MgCu3 [P63/mmc] by r2SCAN meta-GGA → orbital-resolved DOS at EF for Cu 3d (eV⁻¹ per Cu atom) 0.068
NbNiGa [P63/mmc] by r2SCAN meta-GGA → real permittivity ε′ at 633 nm 2.0, Im(ε) at 633 nm 23
BaCeV2O8 [P-3m1] by r2SCAN meta-GGA → mh (∥ ab) 1.5 mₑ
CaPd4Cu2 [I4/mmm] by r2SCAN meta-GGA → CIELAB lightness L* 77, CIELAB a* 0.00, CIELAB b* 5, C*ab 5
antimony sulfobromide [Pnma] by r2SCAN+rVV10 → elastic stiffness constant C11 32.8 GPa, elastic stiffness constant C12 13.4 GPa, elastic stiffness constant C13 15.4 GPa, elastic stiffness constant C22 68.7 GPa, elastic stiffness constant C23 16.1 GPa, elastic stiffness constant C33 32.5 GPa
Y2Cu4AuGa3 [P-4m2] by r2SCAN meta-GGA → imaginary part of the dielectric constant due to interband transitions at 3 eV 7.4, imaginary part of the dielectric constant due to interband transitions at 5 eV 7.4
C13H17ClN4O [P-1] by r2SCAN+rVV10 → hole effective mass mh* at 14° from [001] 39 mₑ
C24H12F8I2N6O2 [P-1] by r2SCAN+rVV10 → average QTAIM atomic volume of C 9.5 Å3, average QTAIM atomic volume of H 5.3 Å3, average QTAIM atomic volume of O 16.4 Å3, average QTAIM atomic volume of N 13.7 Å3, average QTAIM atomic volume of I 42.1 Å3, average QTAIM atomic volume of F 15.1 Å3
CsRb2Bi2Cl9 [P-3m1] by r2SCAN+rVV10 → valence-band separation Ev1 − Ev2 1.03 eV
BaAu2GeTe2S2 [C2] by r2SCAN+rVV10 → modulus of the germanium nuclear quadrupole coupling e²Qq/h 7.21 MHz, highest pure quadrupole resonance frequency of germanium 1.20 MHz, principal EFG component Vzz at the Te site -45.5 ×10²¹ V/m², EFG asymmetry parameter η at the Te site 0.86, principal EFG component Vzz at the S site 12.0 ×10²¹ V/m², EFG asymmetry parameter η at the S site 0.99
LaAg4Zn8 [I4/mmm] by r2SCAN meta-GGA → maximum ρλ over the transport axes 13.7 ×10⁻¹⁶ Ω m²
Fe2Sn [Pnma] by r2SCAN+SOC → magneto-crystalline anisotropy energy density K_MCA 0.83 MJ/m³, magnetic anisotropy ΔE 0.12 meV per magnetic atom, anisotropy field 1.5 T, magnetic hardness parameter 0.75, theoretical (BH)_max 372 kJ/m³, net spin magnetization 1.37 T
Sc2AgZn16 [R3m] by r2SCAN meta-GGA → imaginary part of the dielectric constant due to interband transitions at 3 eV 24, imaginary part of the dielectric constant due to interband transitions at 5 eV 5.0
Ti4AuC2Sb [P-6m2] by r2SCAN meta-GGA → elastic stiffness constant C11 265 GPa, elastic stiffness constant C12 112 GPa, elastic stiffness constant C13 95.8 GPa, elastic stiffness constant C33 288 GPa, elastic stiffness constant C44 58.3 GPa
yttrium borate [Pnma] by r2SCAN meta-GGA → electron mass parallel to the a-axis 0.58 mₑ, electron m* (∥ c) 0.78 mₑ, b-axis electron effective mass 0.89 mₑ
Ba2AgBi2 [C2/m] by r2SCAN+rVV10 → DOS(EF) (with SOC) 0.08 per eV per atom